Calculated properties

Mg4Se3O in Pm-3m, No. 221 by LDA (remark: doubtful: the cell and its end members may not have kept one structure) → excess enthalpy over a mechanical mixture of Fm-3m MgO and Fm-3m MgSe 359.0 meV atom⁻¹